Calculated properties

r2SCAN predicts that B_i at the 30° Shockley partial in silicon (Si) (Fd-3m, no. 227) (Burgers vector 1/6⟨112⟩, line along ⟨110⟩, glide plane (111), core structure: glide set, with its core atoms paired along the line, one defect per 15.4 Å of line) (remark: this method missed its lab check) has a segregation energy to the dislocation with EF at VBM + 0.14 eV, sign chosen so that positive means attraction of 0.88 eV and a segregation energy to the dislocation with EF at VBM + 0.73 eV, sign chosen so that positive means attraction of 1.51 eV.